Calculations on Nb<sub>6</sub>Ba<sub>3</sub>Si<sub>4</sub>O<sub>26</sub> [P31m] with at 0 K, r2SCAN yield a largest component of the clamped Pockels tensor of 29.36 pm/V, a clamped Pockels figure of merit n³r maximised over direction of 247.6 pm/V and a maximum clamped n³r/ε (ε along the applied field) of 13.65 pm/V.

With at 0 K, r2SCAN+rVV10, we obtain for AlInTe<sub>3</sub> [R3m] a largest component of the clamped Pockels tensor of 8.40 pm/V, a max. n³r^S of 190.6 pm/V and a clamped (n³r/ε)_max with ε along the field of 20.73 pm/V.

With at 0 K, r2SCAN, we obtain for cation-ordered rock salt NbLi<sub>3</sub>O<sub>4</sub> a largest component of the clamped Pockels tensor of 1.24 pm/V, a max. n³r^S of 8.8 pm/V and a clamped (n³r/ε)_max with ε along the field of 0.51 pm/V.

With at 0 K, LDA, we obtain for VO<sub>2</sub>F [Cc] a largest component of the clamped Pockels tensor of 151.05 pm/V, a max. n³r^S of 3331.7 pm/V and a maximum clamped n³r/ε (ε along the applied field) of 52.85 pm/V.

Calculations on VNaO<sub>3</sub> [R3c] with at 0 K, r2SCAN yield a largest component of the clamped Pockels tensor of 21.68 pm/V, a clamped Pockels figure of merit n³r maximised over direction of 234.1 pm/V and a maximum clamped n³r/ε (ε along the applied field) of 16.72 pm/V.

Calculations on rhombohedral TiBaO<sub>3</sub> [R3m] with at 0 K, r2SCAN yield a largest component of the clamped Pockels tensor of 26.95 pm/V, a clamped Pockels figure of merit n³r maximised over direction of 310.6 pm/V and a maximum clamped n³r/ε (ε along the applied field) of 11.30 pm/V.

Calculations on LaAgNb4O12 [P2/c] with at 0 K, the Pockels tensor yield a largest component of the clamped Pockels tensor of 0.00 pm/V, a maximum clamped n³r/ε (ε along the applied field) of 0.00 pm/V and a clamped Pockels figure of merit n³r maximised over direction of 0.0 pm/V.

With at 0 K, the Pockels tensor, we obtain for ZrMgLi<sub>2</sub>S<sub>4</sub> [C2/m] a largest component of the clamped Pockels tensor of 0.00 pm/V, a maximum clamped n³r/ε (ε along the applied field) of 0.00 pm/V and a clamped Pockels figure of merit n³r maximised over direction of 0.0 pm/V.

With at 0 K, r2SCAN, we obtain for TaO<sub>5</sub>P [Pna2<sub>1</sub>] a largest component of the clamped Pockels tensor of 0.74 pm/V, a clamped Pockels figure of merit n³r maximised over direction of 5.1 pm/V and a maximum clamped n³r/ε (ε along the applied field) of 0.23 pm/V.

Calculations on SnNaAs [P6<sub>3</sub>mc] with at 0 K, r2SCAN+rVV10 yield a largest component of the clamped Pockels tensor of 5.10 pm/V, a max. n³r^S of 108.3 pm/V and a clamped (n³r/ε)_max with ε along the field of 9.10 pm/V.

With at 0 K, the Pockels tensor, we obtain for Ag<sub>2</sub>NO<sub>3</sub>Cl [Pnma] a largest component of the clamped Pockels tensor of 0.00 pm/V, a maximum clamped n³r/ε (ε along the applied field) of 0.00 pm/V and a clamped Pockels figure of merit n³r maximised over direction of 0.0 pm/V.

Calculations on K<sub>2</sub>VO<sub>5</sub>B [Pm] with at 0 K, r2SCAN yield a largest component of the clamped Pockels tensor of 16.53 pm/V, a clamped Pockels figure of merit n³r maximised over direction of 107.3 pm/V and a maximum clamped n³r/ε (ε along the applied field) of 14.15 pm/V.